Simulation summary

Task: estimate the VASP (PBEsol, Makov-Payne) result for fourfold vacancy beside Nb and Al in HfO2 at Δμ(O) = −1.8 eV.
Answer: trap depth Et for the first electron 1.58 eV, first-electron optical trap depth 2.53 eV and defect correlation energy U 0.391 eV